an antiparallel bilayer of MgI2 in AbC AcB stacking, sites lettered from the bottom, anions in capitals by HSE06 on r2SCAN+rVV10 geometries (remark: not checked against measurements) => mean electrostatic potential at the upper layer's atoms minus the lower's 4.2 mV
pair of In2S3 monolayers isostructural with α-In2Se3 and stacked fourfold side to fourfold side as AcBbA (lower) and BcCaB (upper), under a vertical pressure of 1 GPa, sites lettered from the bottom, anions in capitals by rev-vdW-DF2 with spin-orbit coupling (remark: not checked against measurements; a layer's own planes slip at some shifts, so it may keep its form only by symmetry) => mean electrostatic potential at the upper layer's atoms minus the lower's 12.9 mV
bilayer of SnSSe (S-Sn-Se from the bottom) on SnSSe (Se-Sn-S from the bottom) in AcB CaB stacking, sites lettered from the bottom, anions in capitals by HSE06 on r2SCAN+rVV10 geometries (remark: not checked against measurements) => mean electrostatic potential at the upper layer's atoms minus the lower's -14.2 mV